{"compound": "PbCaTi2O6", "space_group": "I-42m", "method": "PBE+U", "remark": "doubtful", "hole mass (harmonic mean over directions) [m_e]": 1.368}
{"compound": "YAlN2", "space_group": "P3m1", "method": "PET-OMat-S+D3(BJ) (machine-learned potential)", "lowest optical phonon at the zone centre (negative if imaginary) [cm⁻¹]": 36.89}
{"compound": "cubic GaN", "system": "+1.2% isotropic strain within the (001) plane", "method": "CHGNet 0.3.0 (machine-learned potential)", "energy relative to the unstrained cell [meV/atom]": 1.902, "mean in-plane stress, positive in tension [GPa]": 1.851}
{"compound": "Cd6S2Se3Te", "space_group": "P31m", "method": "DFT-LDA", "hole mass (harmonic mean over directions) [m_e]": 0.192}
{"compound": "BiSbSeTe2", "space_group": "C2/m", "system": "-1.5% biaxial strain in the (100) plane", "method": "r²SCAN+D3(BJ)", "calculated smallest direct gap [eV]": 0.201}
{"compound": "β-Si3N4", "space_group": "P63/m", "system": "-1.6% biaxial strain in the (0001) plane", "method": "DFT (PBEsol)", "lattice constant a [Å]": 7.505, "lattice constant c [Å]": 2.933, "density [g/cm³]": 3.257, "mean distance to the nearest neighbour [Å]": 1.718, "shortest distance from N to its first shell of neighbours [Å]": 1.714, "longest distance from N to its first shell of neighbours [Å]": 1.733, "measured": "unstrained Si3N4 (β, P63/m): a = 7.604, c = 2.908 Å, density 3.2 g/cm³ (whisker)"}
{"compound": "LiFeAsO4", "space_group": "Pnma", "system": "in the unit cell of LiFePO4", "method": "HSE06 hybrid DFT", "largest spin moment on one atom [μB]": 3.676}
{"compound": "tetragonal ZrOS", "space_group": "P4/nmm", "system": "+0.75% isotropic strain within the (001) plane", "method": "DFT (PBE)", "electron effective mass [m_e]": 0.44}
{"compound": "Ni4Cd3Si3", "space_group": "Pm", "system": "+1.6% isotropic strain within the (100) plane", "method": "DFT (PBEsol)", "density of states within about 0.2 eV of the Fermi level [states/eV per atom]": 0.289, "mean in-plane stress, positive in tension [GPa]": 3.708}
{"compound": "Pb2Sn4Se3Te3", "space_group": "P2/m", "system": "-1.2% isotropic strain within the (001) plane", "method": "HSE06 hybrid DFT", "calculated band gap [eV]": 0.00}
{"compound": "Cd2ZnTe3", "space_group": "P3m1", "method": "Stillinger-Weber (force field)", "bulk modulus [GPa]": 47}
{"compound": "Mg6ZnO7", "space_group": "R-3m", "system": "under biaxial strain of +1% in the (11-20) plane, other dimensions fixed", "method": "DFT (PBE)", "electron effective mass [m_e]": 0.41}
{"compound": "Zn4SSe2Te", "space_group": "I-4", "system": "[100] axis strained uniaxially by +1.5%", "method": "Stillinger-Weber (force field)", "energy relative to the unstrained cell [meV/atom]": 1.149, "uniaxial stress, positive in tension [GPa]": 1.050}
{"compound": "KLiTa2O6", "space_group": "R3", "system": "-1.5% isotropic strain within the (0001) plane", "method": "DFT (PBEsol)", "static dielectric constant": 53.2}
{"compound": "SnGeSi2O8", "space_group": "C2", "system": "uniaxial ε_[100] = +1.6%, ε_⊥ = 0", "method": "r2SCAN meta-GGA", "electron effective mass [m_e]": 0.60}
{"compound": "LaMnMg2", "space_group": "P4/mmm", "method": "DFT (PBEsol)", "volume [Å³/atom]": 22.6}
{"compound": "CsCl-type CsBr", "space_group": "Pm-3m", "system": "-1.2% biaxial strain in the (110) plane", "method": "DFT (PBEsol)", "lowest optical phonon at the zone centre (negative if imaginary) [cm⁻¹]": 67.89, "mean electronic relative permittivity": 3.217, "measured": "unstrained CsBr (Pm-3m): electronic permittivity 2.78"}
{"compound": "Mg2Zn3O5", "space_group": "R3m", "system": "at 8 GPa", "method": "DFT (PBE)", "volume [Å³/atom]": 11.6}
{"compound": "In2GaP2As", "space_group": "P3m1", "system": "+1% isotropic strain within the (10-10) plane", "method": "GFN1-xTB (tight binding)", "energy relative to the unstrained cell [meV/atom]": 1.688, "mean in-plane stress, positive in tension [GPa]": 1.080}
{"compound": "CoPtPdNi", "space_group": "Cmmm", "system": "[001] axis strained uniaxially by +0.5%", "method": "WC", "density of states within about 0.2 eV of the Fermi level [states/eV per atom]": 1.234, "spin polarisation near the Fermi level [%]": -63.16, "largest spin moment on one atom [μB]": 1.927}
{"compound": "BN", "space_group": "Fmm2", "system": "+4.5% isotropic strain within the (010) plane", "method": "rev-vdW-DF2", "lowest optical phonon at the zone centre (negative if imaginary) [cm⁻¹]": 749.8}
{"compound": "Ti2WMoC4", "space_group": "C2/m", "method": "r2SCAN meta-GGA", "density of states within about 0.2 eV of the Fermi level [states/eV per atom]": 0.313}
{"compound": "GeSi3O8", "space_group": "C2/m", "system": "under biaxial strain of -2.4% in the (001) plane, other dimensions fixed", "method": "DFT (PBEsol)", "lowest optical phonon at the zone centre (negative if imaginary) [cm⁻¹]": 186.1}
{"compound": "V2Ta3C5", "space_group": "C2/m", "method": "r2SCAN meta-GGA", "density of states within about 0.2 eV of the Fermi level [states/eV per atom]": 0.458}